According to r2SCAN, an O atom (bonded to 2 In and 1 Zn; 2.99 Å from the defect) at an O vacancy holding two H (charge 0; as two H on metals; the missing O was bonded to 1 In, 1 Ga and 1 Zn; nearest metals Ga at 1.7 Å, Zn at 2.1 Å, In at 2.2 Å, Zn at 3.4 Å and Ga at 3.5 Å) in amorphous In-Ga-Zn oxide (In:Ga:Zn = 2:1:2) (remark: such values missed their lab check; a learned potential made the glass) has a C_Q(¹⁷O) of 5.62 MHz and an asymmetry η_Q of the quadrupole coupling tensor of 0.01.
According to HSE06 on r2SCAN geometries, an O atom (bonded to 1 In and 1 Ga; 3.58 Å from the defect) at an O vacancy with one H 2.9 Å away (charge -1; as H on metal; the missing O was bonded to 4 Ga; the metals nearest to the vacant site are Ga at 1.4 Å, Ga at 1.5 Å, Ga at 2.4 Å, Ga at 3.5 Å and Ga at 3.8 Å) in In-Ga-O in the amorphous phase (In:Ga at. ratio 1:5) (remark: such values missed their lab check; a learned potential made the glass; metals trap two of the electrons, and in HSE06 such forms are almost never as stable as charge +1) has a C_Q(¹⁷O) of 5.28 MHz.
According to HSE06 on r2SCAN geometries, an O atom (bonded to 3 Ga; 3.20 Å from the defect) at interstitial H (charge +1; as a hydroxyl; nearest metals Ga at 2.5 Å, Ga at 2.5 Å, Ga at 3.3 Å, Zn at 3.4 Å and Ga at 3.5 Å) in amorphous In-Ga-Zn oxide (In:Ga:Zn = 1:3:2) (remark: such values missed their lab check; a learned potential made the glass) has a C_Q(¹⁷O) of 6.07 MHz.
According to r2SCAN, an O atom (bonded to 3 Zn; 3.52 Å from the defect) at an O vacancy holding two H (charge +2; as one H on metal and a hydroxyl; the missing O was bonded to 4 Zn; nearest metals Zn at 1.9 Å, Zn at 1.9 Å, Zn at 2.3 Å, Zn at 2.9 Å and Zn at 3.1 Å) in Ga-Zn-O in the amorphous phase (Ga:Zn at. ratio 1:5) (remark: such values missed their lab check; a learned potential made the glass) has a C_Q(¹⁷O) of 4.22 MHz and an asymmetry η_Q of the quadrupole coupling tensor of 0.60.
At the LAK on r2SCAN geometries level, an O atom (bonded to 2 In and 1 Ga; 3.00 Å from the defect) at an O vacancy (charge +2; the missing O was bonded to 2 In and 1 Ga; nearest metals Ga at 2.4 Å, In at 2.4 Å, In at 2.4 Å, Zn at 3.0 Å and In at 3.6 Å) in amorphous mixed oxide of indium, gallium and zinc in the atomic proportions 1:2:1 (remark: such values missed their lab check; a learned potential made the glass) shows a C_Q(¹⁷O) of 5.93 MHz.
According to r2SCAN, an O atom (bonded to 3 Ga; to 4 Ga without the defect; 3.62 Å from the defect) at interstitial H (charge +1; as a hydroxyl; nearest metals Ga at 2.5 Å, Ga at 2.6 Å, Ga at 2.6 Å, Ga at 2.7 Å and Ga at 3.3 Å) in amorphous Ga-Zn oxide (Ga:Zn = 5:1) (remark: such values missed their lab check; a learned potential made the glass; includes a lasting rearrangement of the glass) has a C_Q(¹⁷O) of 4.13 MHz and an asymmetry η_Q of the quadrupole coupling tensor of 0.76.
According to LAK on r2SCAN geometries, an O atom (bonded to 2 In and 1 Ga; 1.90 Å from the defect) at interstitial H (charge -1; as a hydroxyl; nearest metals Ga at 2.4 Å, In at 2.5 Å, In at 2.6 Å, Ga at 3.1 Å and In at 3.2 Å) in In-Ga-O in the amorphous phase (In:Ga at. ratio 1:1) (remark: such values missed their lab check; a learned potential made the glass; metals trap two of the electrons, and in HSE06 such forms are almost never as stable as charge +1; includes a lasting rearrangement of the glass; the sign means little, as η is near 1) has a C_Q(¹⁷O) of 3.45 MHz.
According to r2SCAN, an O atom (bonded to 3 Ga; 3.81 Å from the defect) at interstitial H (charge -1; as H on metal; nearest metals Zn at 1.7 Å, Ga at 1.7 Å, Ga at 3.2 Å, Ga at 3.3 Å and Ga at 3.4 Å) in Ga-Zn-O in the amorphous phase (Ga:Zn at. ratio 2:1) (remark: such values missed their lab check; a learned potential made the glass; usually not the lowest form at this charge; includes a lasting rearrangement of the glass) has a C_Q(¹⁷O) of 6.74 MHz and an asymmetry η_Q of the quadrupole coupling tensor of 0.49.
At the r2SCAN level, an O atom (bonded to 2 In and 1 Ga; 3.99 Å from the defect) (the higher in coupling of 2 such) at an O vacancy holding one H (charge -1; as H on metal; the missing O was bonded to 4 In; nearest metals In at 2.0 Å, In at 2.2 Å, In at 2.4 Å, In at 2.6 Å and Ga at 3.4 Å) in In-Ga-O in the amorphous phase (In:Ga at. ratio 2:1) (remark: such values missed their lab check; a learned potential made the glass; it may ionize in a larger cell; metals trap two of the electrons, and in HSE06 such forms are almost never as stable as charge +1; includes a lasting rearrangement of the glass) shows a C_Q(¹⁷O) of 5.54 MHz and an asymmetry η_Q of the quadrupole coupling tensor of 0.28.
At the r2SCAN level, an O atom (bonded to 3 Zn; 3.68 Å from the defect) at interstitial H (charge +1; as a hydroxyl; nearest metals Zn at 2.3 Å, Zn at 2.4 Å, Ga at 2.5 Å, Zn at 2.8 Å and Zn at 3.0 Å) in amorphous Ga-Zn oxide (Ga:Zn = 1:2) (remark: such values missed their lab check; a learned potential made the glass) shows a C_Q(¹⁷O) of 5.01 MHz and an asymmetry η_Q of the quadrupole coupling tensor of 0.71.
According to r2SCAN, an O atom (bonded to 2 In and 1 Ga; 3.84 Å from the defect) at interstitial H (charge +1; as a hydroxyl; nearest metals Ga at 2.6 Å, In at 2.7 Å, In at 2.7 Å, Ga at 3.0 Å and Zn at 3.4 Å) in InGaZnO4 with an amorphous structure (remark: such values missed their lab check; a learned potential made the glass; includes a lasting rearrangement of the glass) has a C_Q(¹⁷O) of 5.14 MHz and an asymmetry η_Q of the quadrupole coupling tensor of 0.14.
At the HSE06 on r2SCAN geometries level, an O atom (bonded to 3 Ga; 2.92 Å from the defect) at an O vacancy (charge +2; the missing O was bonded to 3 Ga; nearest metals Ga at 1.6 Å, Ga at 2.0 Å, Ga at 2.1 Å, Ga at 3.6 Å and Ga at 3.6 Å) in amorphous Ga2O3 (remark: such values missed their lab check; a learned potential made the glass; includes a lasting rearrangement of the glass) shows a C_Q(¹⁷O) of 6.30 MHz.
At the LAK on r2SCAN geometries level, an O atom (bonded to 3 In; to 4 In without the defect; 2.60 Å from the defect) at an O vacancy (charge +2; the missing O was bonded to 4 In; nearest metals In at 2.4 Å, In at 2.4 Å, In at 2.6 Å, In at 2.7 Å and In at 3.6 Å) in In-Zn-O in the amorphous phase (In:Zn at. ratio 5:1) (remark: such values missed their lab check; a learned potential made the glass) shows a C_Q(¹⁷O) of 4.68 MHz.
At the LAK on r2SCAN geometries level, an O atom (bonded to 2 In and 2 Zn; 3.92 Å from the defect) at interstitial H (charge -1; as a hydroxyl; nearest metals Zn at 2.4 Å, Zn at 2.6 Å, In at 2.7 Å, In at 2.8 Å and In at 2.8 Å) in In-Zn-O in the amorphous phase (In:Zn at. ratio 2:1) (remark: such values missed their lab check; a learned potential made the glass; it may ionize in a larger cell; metals trap two of the electrons, and in HSE06 such forms are almost never as stable as charge +1) shows a C_Q(¹⁷O) of 4.15 MHz.
At the r2SCAN level, an O atom (bonded to 2 Ga and 1 Zn; 3.91 Å from the defect) at interstitial H (charge +1; as a hydroxyl; nearest metals Ga at 2.4 Å, Ga at 2.4 Å, Ga at 2.7 Å, In at 3.1 Å and Ga at 3.1 Å) in amorphous In-Ga-Zn oxide (In:Ga:Zn = 1:4:1) (remark: such values missed their lab check; a learned potential made the glass) shows a C_Q(¹⁷O) of -4.85 MHz and an asymmetry η_Q of the quadrupole coupling tensor of 0.68.
At the HSE06 on r2SCAN geometries level, an O atom (bonded to 3 In and 1 Zn; 3.96 Å from the defect) at interstitial H (charge +1; as a hydroxyl; nearest metals In at 2.5 Å, Zn at 2.5 Å, Zn at 2.8 Å, In at 2.9 Å and In at 3.0 Å) in amorphous mixed oxide of indium, gallium and zinc in the atomic proportions 3:2:1 (remark: such values missed their lab check; a learned potential made the glass) shows a C_Q(¹⁷O) of -1.56 MHz.